Computed values

According to B2GP-PLYP-D3(BJ)//ωB97X-D3(BJ), gaseous Ni(CO)2(N2) (name: dicarbonyl(dinitrogen)nickel) (remark: not checked against measurements; the double hybrid and the other functionals disagree) has an adiabatic ionisation energy of 9.26 eV.

According to CCSD(T)//ωB97X-D3(BJ), gaseous IrCl3 (name: iridium trichloride) (remark: not checked against measurements; a ground state's spin is unsure) has an adiabatic ionisation energy of 9.43 eV, an EA_adiab of 3.46 eV and an anion VDE of 3.61 eV.